Calculated properties

| Formula | Symmetry | Case | Functional | Remark | Result |
|---|---|---|---|---|---|
| Cu2AuSn | P4/mmm, tetragonal | - | LDA (VWN) | doubtful | mean Fermi velocity 10.63 10⁵ m/s |
| hcp elemental cadmium | - | 3 GPa | GGA-PBEsol | doubtful | mean Fermi velocity 12.35 10⁵ m/s |
| TaZnGa2 | P4/mmm, tetragonal | - | optB88-vdW | doubtful | mean Fermi velocity 6.057 10⁵ m/s |
| AgPdNiGa | Pmmm, orthorhombic | - | HSE06 hybrid DFT | doubtful | mean Fermi velocity 5.822 10⁵ m/s |
| trinickel aluminide | Cmmm, orthorhombic | - | DFT-LDA | doubtful | mean Fermi velocity 2.366 10⁵ m/s |
| CuInSb | I4mm, tetragonal | constrained to the AgInSb lattice | HSE06 hybrid DFT | doubtful | mean Fermi velocity 10.58 10⁵ m/s |
| MgSc2Fe | P4/mmm, tetragonal | biaxially strained by +1% in the (001) plane | r2SCAN meta-GGA | doubtful | mean Fermi velocity 3.379 10⁵ m/s |
| AsAlNSb | P3m1, trigonal | - | GGA-PBEsol | doubtful | mean Fermi velocity 6.337 10⁵ m/s |
| SrZnSn | P-6m2 | - | r²SCAN+D3(BJ)-ATM | doubtful | mean Fermi velocity 4.393 10⁵ m/s |
| L12 Au3Cu | - | - | HSE06 hybrid DFT | - | mean Fermi velocity 10.07 10⁵ m/s |
| AgBi2Sb | Pmmm, orthorhombic | - | GGA-PBEsol | doubtful | mean Fermi velocity 7.897 10⁵ m/s |
| Mo2RhCo | P4/mmm, tetragonal | - | DFT-LDA | - | mean Fermi velocity 5.154 10⁵ m/s; shear modulus (Hill average) 152.2 GPa; Young's modulus (Hill average) 393.3 GPa; elastic constant C11 599.5 GPa; elastic constant C12 129.2 GPa; elastic constant C13 220.5 GPa |
| L10 AuCu | P4/mmm | +1.6% uniaxial strain along [110], other dimensions held | HSE06 hybrid DFT | doubtful | mean Fermi velocity 11.02 10⁵ m/s |
| L12 TiPt3 | Pm-3m, cubic | +1% [001] uniaxial strain | GGA-PBEsol | - | mean Fermi velocity 2.462 10⁵ m/s; energy relative to the unstrained cell 1.058 meV/atom; uniaxial stress, positive in tension 2.421 GPa |
| NpH2 | Fm-3m | +0.8% biaxial strain in the (001) plane | GGA-PBEsol | not the ground state | mean Fermi velocity 1.355 10⁵ m/s; spin polarisation near the Fermi level 74.99 %; largest spin moment on one atom 2.910 μB; energy relative to the unstrained cell 0.225 meV/atom; mean in-plane stress, positive in tension 0.339 GPa |
| Sr2PtGe | R3m | - | optB88-vdW | doubtful | mean Fermi velocity 3.037 10⁵ m/s |